Simulation summary

At the DFT-r2SCAN level, O on N's site in a stack of amorphous ZrO2 between TiN(001) electrodes (at interface 1, in the electrode monolayer next to the oxide, with 5 Ti–defect bonds, 8.6×10¹³ cm⁻²) (remark: one site in one model) shows a d(O–Ti), shortest bond of the O atom of 2.13 Å and a Bader charge of the O atom of -1.41 e.